Computed values

Task: estimate the DFT-r2SCAN result for Ag3Zn4Al2 in C2/m.
Answer: width of the energy range where the principal components of Re ε differ in sign 0.00 eV and average interband ε₂ between 800 and 2500 nm 50

Q: What does DFT-r2SCAN give for HfIrAl in Cmcm?
A: The calculated band gap with SOC is 0.00 eV.